LAK on r2SCAN geometries gives a Zn atom (neighbours O at 1.94, 1.96, 2.11, 2.18 and 2.39 Å; nearest metal Ga at 2.87 Å; 2.77 Å from the defect) at interstitial H (charge 0; as H on metal; nearest metals Zn at 1.8 Å, Zn at 1.9 Å, Ga at 2.5 Å, Zn at 2.8 Å and Ga at 3.2 Å) in amorphous InGaZnO4 generated with a cooling rate of 3 K/ps (remark: a learned potential made the glass; the structure isn't a minimum in HSE06; this form is never the stable one in HSE06) a s contribution to the local spin moment in the PAW sphere of -0.002 electrons, a p-electron spin moment of the atom within its PAW sphere of -0.003 electrons and a spin-up minus spin-down d occupation in the atom's PAW sphere of 0.000 electrons.